{"compound": "hydroxylated α-cristobalite SiO2(101) (4.9 OH/nm², single silanols)", "system": "etch step (*CH2)SiF(CH3)2 + HF(g) + NH3(g) → *CH3 + NH3(g) + SiF2(CH3)2(g) (HF breaking the last Si-C back bond, with NH3 as the proton's relay), in-plane cell area of 1.63 nm²", "method": "HSE06-D3(BJ)//r2SCAN+rVV10 with a CCSD(T) cluster correction", "remark": "r2SCAN+rVV10 missed its lab check on barriers; a higher saddle may lie on the way", "barrier height ΔE‡ above the adsorbed pre-reaction complex [eV]": 1.67, "transition-state energy relative to the separated reactants [eV]": 0.33, "reverse barrier from the adsorbed products [eV]": 2.51, "max(E_later − E_earlier) over all pairs of states on the reaction pathway, desorption included [eV]": 1.67}